Simulation summary

optB88-vdW//rev-vdW-DF2 run on (111)-oriented orthorhombic dinickel silicide surface [Pnma], outer planes as cut: Ni2/Si/Si/Ni at depths of 0.0/0.2/0.4/1.0 Å, axes: 5.0 × 3.7 × 7.0 Å (remark: not checked against measurements) finished: work function = 4.9 eV; vs observed: Ni2Si (Pnma): work function = 4.79 eV (polycrystal)
r²SCAN+rVV10 run on Sb-doped antipolar orthorhombic Pbca ZrO2 with 12.5% Sb on the cation sites and 3.12% charge-compensating O vacancies on the O sites, stress-free, one quasi-random Zr28Sb4O62 cell (remark: not checked against measurements) finished: smallest of the three pseudocubic lattice parameters = 5.080 Å, middle pseudocubic lattice parameter = 5.136 Å, longest cell edge in the pseudocubic setting = 5.272 Å
rev-vdW-DF2//r²SCAN+rVV10 run on H-passivated Ge(110), reaction SiH2Cl2(g) + H* → SiHCl2* + H2(g) (exchange with a surface group; the two bonds swap partners) at a surface Ge atom, 1.36 nm² cell (remark: not checked against measurements) finished: E_a from the adsorbed state = 2.05 eV, transition state energy with respect to the isolated reactants = 1.83 eV, energy barrier of the reverse surface reaction, from adsorbed products = 2.25 eV, E_a,overall incl. desorption (largest energy increase from any state to a later one) = 2.05 eV
r²SCAN ΔSCF on HSE06 geometries run on HfO2/SiO2/(110) Si heterostructure, O atom (bonded to 2 Si at 1.61 to 1.67 Å with an angle of 141°; 3.3 Å from the defect's centre; 0.6 Å into the amorphous SiO2 from the Si/SiO2 interface at the channel's lower face) at a Si dangling bond (backed by three Si, a centre of the Pb family) (charge -1; 0.6 Å into the Si from the Si/SiO2 interface at the channel's lower face) in a stack (remark: atoms' shifts narrowly missed their lab check; one small model of the interface) finished: O 1s core-level shift (CLS) referenced to the mean binding energy within the a-SiO2 on the channel's upper side in the absence of the defect = -1.25 eV